{"compound": "InGa₂Sn", "space_group": "P4/mmm, no. 123", "method": "r2SCAN", "bare conduction-electron plasma energy Ep [eV]": 10.64, "minimum unscreened plasma energy over polarizations [eV]": 10.52, "lowest-energy plasmon [eV]": 12.76, "plasmonic figure of merit −ε′/ε″ at 633 nm": 2.1, "solar absorptance of an opaque sample [%]": 10, "luminous transmittance of a 10 nm thick film [%]": 10}
{"compound": "SrIr₄Ga₆", "space_group": "P-6m2, no. 187", "method": "r2SCAN", "Sr 4d contribution to N(EF) in states per eV per Sr atom": 0.23, "Ir 5d contribution to N(EF) in states per eV per Ir atom": 0.34, "Ga 4s contribution to N(EF) in states per eV per Ga atom": 0.029, "Ga 4p contribution to N(EF) in states per eV per Ga atom": 0.23}
{"compound": "FrK₃S₂", "space_group": "Pmc2₁, no. 26", "method": "r2SCAN+rVV10", "Bader volume averaged over Fr sites [Å^3]": 41.9, "Bader volume averaged over K sites [Å^3]": 22.7, "Bader volume averaged over S sites [Å^3]": 43.2}
{"compound": "CuZn₃", "space_group": "Pmm2, no. 25", "method": "r2SCAN", "closest Cu–Zn contact distance [Å]": 2.60, "shortest Zn–Zn distance [Å]": 2.63}
{"compound": "Ag₂TaF₈", "space_group": "C2/m, no. 12", "method": "r2SCAN+rVV10", "elastic stiffness C46 [GPa]": 1.6}
{"compound": "Y₃BiS₂", "space_group": "P-3m1, no. 164", "method": "r2SCAN", "abs. cross section per particle volume (small sphere in water, 400–700 nm) [μm²/μm³]": 27, "abs. cross section per particle volume (small sphere in water, 700–1350 nm) [μm²/μm³]": 8.6}
{"compound": "Cs₂KMnF₆", "space_group": "I4/mmm, no. 139", "method": "r2SCAN+U", "formation energy from the elements [eV atom⁻¹]": -3.02}
{"compound": "ScCoGe₂", "space_group": "Pbam, no. 55", "method": "r2SCAN", "⟨q_Bader⟩(Sc) [e]": 1.51, "⟨q_Bader⟩(Co) [e]": -0.26, "⟨q_Bader⟩(Ge) [e]": -0.63}
{"compound": "ScZr₄In", "space_group": "Cmmm, no. 65", "method": "r2SCAN", "G-modulus [GPa]": 31.8, "Young's modulus (Y) [GPa]": 84.6, "Poisson's ratio (μ)": 0.33, "density ρ [g cm⁻³]": 6.31, "bulk modulus [GPa]": 83.1, "universal anisotropic index": 3.8}
{"compound": "CaZrTi2O7", "space_group": "C2/c", "method": "r2SCAN + SOC", "VB spin splitting [meV]": 0.00, "spin-splitting parameter α of the valence band [eV Å]": 0.00, "SOC-induced conduction-band spin splitting [meV]": 0.00, "spin-splitting coefficient α for conduction electrons [eV Å]": 0.00}
{"compound": "CaFe2Sb2(PO4)6", "space_group": "R-3", "method": "r2SCAN+U", "elastic stiffness C15 [GPa]": 2.6}
{"compound": "La₂NiGa₆", "space_group": "Fm-3m, no. 225", "method": "r2SCAN", "remark": "metallic, and in good metals electrons carry most of the heat", "Pugh's ductility index (B/G)": 1.94, "longitudinal wave velocity [km/s]": 4.41, "speed of sound (transverse waves) [km/s]": 2.44, "average speed of sound [km/s]": 2.72, "Debye temperature (ΘD) [K]": 300, "minimum lattice contribution to the thermal conductivity [W/(m·K)]": 0.71}
{"compound": "Cu₂PdAl", "space_group": "F-43m, no. 216", "method": "r2SCAN", "⟨q_Bader⟩(Cu) [e]": -0.19, "⟨q_Bader⟩(Pd) [e]": -1.38, "⟨q_Bader⟩(Al) [e]": 1.75}
{"compound": "Tm(OH)₂Cl", "space_group": "P2₁/m, no. 11", "method": "r2SCAN+rVV10", "hole effective mass mh* at 8° from [100] [m₀]": 0.70, "mh* (8° from c*) [m₀]": 3.4, "hole effective mass along b [m₀]": 4.1}
{"compound": "AcPtAl₄Si₂", "space_group": "P4/mmm, no. 123", "method": "r2SCAN", "bare conduction-electron plasma energy Ep [eV]": 4.03, "minimum unscreened plasma energy over polarizations [eV]": 2.36, "lowest-energy plasmon [eV]": 15.25, "solar absorptance of an opaque sample [%]": 45, "luminous transmittance of a 10 nm thick film [%]": 18, "width of the hyperbolic frequency range [eV]": 0.00}
{"compound": "BiRhTeO6", "space_group": "P-31c", "method": "r2SCAN", "B0 [GPa]": 154}
{"compound": "Ag₂TiTe₃", "space_group": "C2/m, no. 12", "method": "r2SCAN+rVV10", "closest Ti–Te contact distance [Å]": 2.67, "closest Ag–Te contact distance [Å]": 2.73}
{"compound": "SrIrAl", "space_group": "P4/nmm, no. 129", "method": "r2SCAN", "number of electrons in occupied 5d states per Ir atom": 8.5, "band center ε_5d − EF of occupied Ir states [eV]": -2.41, "number of electrons in occupied 3p states per Al atom": 2.1, "band center ε_3p − EF of occupied Al states [eV]": -3.75}
{"compound": "Ca2Ni17", "space_group": "R-3m", "method": "r2SCAN", "atomic volume [Å^3/atom]": 12.4}
{"compound": "PrCrO4Cl", "space_group": "C2/m", "method": "r2SCAN shifted to the HSE06 gap", "remark": "4f levels left out", "optical absorption edge at 1 μm⁻¹ (direct transitions only) [eV]": 3.33, "calculated absorption onset energy minus bandgap [eV]": 0.56, "optical absorption edge at 10 μm⁻¹ (direct transitions only) [eV]": 3.66, "linear absorption coefficient (direct transitions, 589 nm) [per μm]": 0.00, "ideal solar cell efficiency for a 0.5 μm thick absorber with direct absorption only [%]": 2.2}
{"compound": "ThHg₃", "space_group": "P6₃/mmc, no. 194", "method": "r2SCAN", "Bader volume averaged over Th sites [Å^3]": 23.4, "Bader volume averaged over Hg sites [Å^3]": 25.3}
{"compound": "CrV₄S₈", "space_group": "P6₃/mmc, no. 194", "method": "r2SCAN", "net magnetization [μ_B/atom]": 0.00}
{"compound": "TiVMn₂", "space_group": "P4/mmm, no. 123", "method": "r2SCAN", "closest Ti–Mn contact distance [Å]": 2.58, "closest V–Mn contact distance [Å]": 2.58}
{"compound": "SrLaCoO4", "space_group": "Cmcm", "method": "r2SCAN+U", "strontium electric field gradient (Vzz) [×10²¹ V/m²]": -2.35, "EFG asymmetry parameter η at the Sr site": 0.28, "magnitude of e²qQ/h at the Sr site [MHz]": 17.3, "highest ν_NQR(Sr) [MHz]": 2.87, "lanthanum electric field gradient (Vzz) [×10²¹ V/m²]": -7.93, "EFG asymmetry parameter η at the La site": 0.26}
{"compound": "EuIrAl₄Si₂", "space_group": "P4/mmm, no. 123", "method": "r2SCAN", "real part of the dielectric function at 633 nm": 4.2, "imaginary part of the relative permittivity at 633 nm": 19}
{"compound": "Ag₂RuO₂F₄", "space_group": "C2/m, no. 12", "method": "r2SCAN+rVV10", "B0 [GPa]": 28}
{"compound": "Na₂ThPuTe₄", "space_group": "P2/m, no. 10", "method": "r2SCAN+rVV10", "Th atomic magnetic moment μ(Th) [μB]": 0.12, "Pu atomic magnetic moment μ(Pu) [μB]": 5.32}
{"compound": "Cs3Pu2ZrTe6", "space_group": "C2/m", "method": "r2SCAN+rVV10 shifted to the HSE06 gap", "refractive index for 589 nm light polarised at an angle of 37° to the b-axis": 2.55, "n (λ = 589 nm, E at 20° to c)": 2.78, "589 nm refractive index along an indicatrix axis inclined at 52° to a": 2.84}
{"compound": "RbNaPtH₆", "space_group": "P312, no. 149", "method": "r2SCAN", "electron density-of-states effective mass [m₀]": 2.4, "Nc at 300 K [cm^-3]": 9.3e+19, "energy offset of the second conduction band from the first [eV]": 0.90, "effective mass of holes [m₀]": 1.9, "effective hole mass for density of states calculations [m₀]": 2.7, "effective valence band density of states (300 K) [cm^-3]": 1.1e+20}
{"compound": "FeCo₂AlC", "space_group": "P4/mmm, no. 123", "method": "r2SCAN", "atomic volume [Å^3/atom]": 10.3}
{"compound": "BiScIrO₆", "space_group": "P-31c, no. 163", "method": "r2SCAN shifted to the HSE06 gap", "static refractive index n(0)": 3.62, "optical dielectric constant": 13.1, "n(589 nm)": 2.23, "birefringence Δn at long wavelengths": 0.117, "589 nm birefringence": 1.381, "optical absorption edge at 1 μm⁻¹ (direct transitions only) [eV]": 0.71}
{"compound": "C₂₈H₂₈Cu₂I₂N₆S₂", "space_group": "P-1, no. 2", "method": "r2SCAN+rVV10", "copper electric field gradient (Vzz) [×10²¹ V/m²]": 4.60, "EFG asymmetry parameter η at the Cu site": 0.87, "magnitude of e²qQ/h at the Cu site [MHz]": 24.5, "highest ν_NQR(Cu) [MHz]": 13.7, "sulfur electric field gradient (Vzz) [×10²¹ V/m²]": -20.6, "EFG asymmetry parameter η at the S site": 0.90}